Calculated properties

Hf2Ni2AlBi (I-42d)
functional: DFT-r2SCAN
occupation n_6s per Bi atom: 1.6
barycentre of the filled part of the Bi 6s band referenced to the valence band edge E_v: -11.80 eV
occupation n_6p per Bi atom: 3.6
barycentre of the filled part of the Bi 6p band referenced to the valence band edge E_v: -3.47 eV

KNaNdTaO5 (P4/nmm)
functional: DFT-r2SCAN
occupation n_2p per O atom: 5.0
barycentre of the filled part of the O 2p band referenced to the valence band edge E_v: -1.97 eV

ZrHg2In (P4/mmm)
functional: DFT-r2SCAN
occupation n_4d per Zr atom: 3.5
E_F-referenced center of mass of the occupied Zr 4d partial DOS: -1.72 eV
occupation n_5d per Hg atom: 9.9
E_F-referenced center of mass of the occupied Hg 5d partial DOS: -7.75 eV
occupation n_5s per In atom: 1.4
E_F-referenced center of mass of the occupied In 5s partial DOS: -5.84 eV

BaPd2Sb2 (I4/mmm)
functional: r2SCAN+rVV10
occupation n_5p per Ba atom: 6.0
E_F-referenced center of mass of the occupied Ba 5p partial DOS: -13.49 eV
occupation n_4d per Pd atom: 9.4
E_F-referenced center of mass of the occupied Pd 4d partial DOS: -3.11 eV
occupation n_5s per Sb atom: 1.7
E_F-referenced center of mass of the occupied Sb 5s partial DOS: -9.70 eV

Cs3AmO2Cl4 (C2/c)
functional: r2SCAN+rVV10
occupation n_5p per Cs atom: 6.0
barycentre of the filled part of the Cs 5p band referenced to the valence band edge E_v: -7.44 eV
occupation n_6d per Am atom: 1.5
barycentre of the filled part of the Am 6d band referenced to the valence band edge E_v: -3.69 eV
occupation n_5f per Am atom: 6.1
barycentre of the filled part of the Am 5f band referenced to the valence band edge E_v: -1.43 eV

Cs3K3HgCl8 (R-3m)
functional: r2SCAN+rVV10
occupation n_5p per Cs atom: 6.0
barycentre of the filled part of the Cs 5p band referenced to the valence band edge E_v: -6.38 eV
occupation n_3p per K atom: 6.0
barycentre of the filled part of the K 3p band referenced to the valence band edge E_v: -11.29 eV
occupation n_5d per Hg atom: 10
barycentre of the filled part of the Hg 5d band referenced to the valence band edge E_v: -4.66 eV

La2Ir4As3P (P-4m2)
functional: DFT-r2SCAN
occupation n_5d per La atom: 2.3
E_F-referenced center of mass of the occupied La 5d partial DOS: -3.06 eV
occupation n_4f per La atom: 0.2
E_F-referenced center of mass of the occupied La 4f partial DOS: -2.04 eV
occupation n_5d per Ir atom: 7.9
E_F-referenced center of mass of the occupied Ir 5d partial DOS: -3.33 eV

RbBSe3 (P21/c)
functional: r2SCAN+rVV10
occupation n_4p per Rb atom: 6.0
barycentre of the filled part of the Rb 4p band referenced to the valence band edge E_v: -11.06 eV
occupation n_2p per B atom: 2.3
occupation n_4p per Se atom: 4.3
barycentre of the filled part of the Se 4p band referenced to the valence band edge E_v: -2.90 eV

Ta6Mo5Mn (Immm)
functional: DFT-r2SCAN
occupation n_5d per Ta atom: 3.9
E_F-referenced center of mass of the occupied Ta 5d partial DOS: -2.19 eV
occupation n_4d per Mo atom: 5.4
E_F-referenced center of mass of the occupied Mo 4d partial DOS: -2.09 eV
occupation n_3d per Mn atom: 5.6
E_F-referenced center of mass of the occupied Mn 3d partial DOS: -2.49 eV

PtTe5 (Cmmm)
functional: r2SCAN+rVV10
occupation n_5d per Pt atom: 8.9
E_F-referenced center of mass of the occupied Pt 5d partial DOS: -3.64 eV
occupation n_5s per Te atom: 1.9
E_F-referenced center of mass of the occupied Te 5s partial DOS: -11.64 eV
occupation n_5p per Te atom: 4.0
E_F-referenced center of mass of the occupied Te 5p partial DOS: -3.51 eV

TlSrFe2Cl8 (C2/m)
functional: r2SCAN+U+rVV10
occupation n_6s per Tl atom: 2.0
E_F-referenced center of mass of the occupied Tl 6s partial DOS: -3.97 eV
occupation n_6p per Tl atom: 0.7
occupation n_3d per Fe atom: 6.0
E_F-referenced center of mass of the occupied Fe 3d partial DOS: -5.63 eV
occupation n_3p per Cl atom: 5.6

RbPbGaSe3 (Cmcm)
functional: r2SCAN+rVV10
occupation n_4p per Rb atom: 6.0
barycentre of the filled part of the Rb 4p band referenced to the valence band edge E_v: -11.18 eV
occupation n_6s per Pb atom: 2.0
barycentre of the filled part of the Pb 6s band referenced to the valence band edge E_v: -7.08 eV
occupation n_6p per Pb atom: 1.5
occupation n_4s per Ga atom: 1.1

PdIn4Ga (I41/amd)
functional: DFT-r2SCAN
occupation n_4d per Pd atom: 9.3
E_F-referenced center of mass of the occupied Pd 4d partial DOS: -3.53 eV
occupation n_5s per In atom: 1.1
E_F-referenced center of mass of the occupied In 5s partial DOS: -5.42 eV
occupation n_5p per In atom: 1.8
E_F-referenced center of mass of the occupied In 5p partial DOS: -3.51 eV

Sm3MnAlS7 (P63)
functional: DFT-r2SCAN
occupation n_5d per Sm atom: 1.8
occupation n_3d per Mn atom: 5.3
barycentre of the filled part of the Mn 3d band referenced to the valence band edge E_v: -2.71 eV
occupation n_3p per Al atom: 1.6
occupation n_3p per S atom: 4.8
barycentre of the filled part of the S 3p band referenced to the valence band edge E_v: -2.76 eV

Na8TiP4 (Fd-3m)
functional: DFT-r2SCAN
occupation n_3d per Ti atom: 2.8
barycentre of the filled part of the Ti 3d band referenced to the valence band edge E_v: -1.43 eV
occupation n_3p per P atom: 4.6
barycentre of the filled part of the P 3p band referenced to the valence band edge E_v: -1.23 eV

Cu2ScGaO4 (P-3m1)
functional: DFT-r2SCAN
occupation n_3d per Cu atom: 9.6
barycentre of the filled part of the Cu 3d band referenced to the valence band edge E_v: -1.39 eV
occupation n_3d per Sc atom: 1.2
barycentre of the filled part of the Sc 3d band referenced to the valence band edge E_v: -4.61 eV
occupation n_4s per Ga atom: 0.6
barycentre of the filled part of the Ga 4s band referenced to the valence band edge E_v: -7.48 eV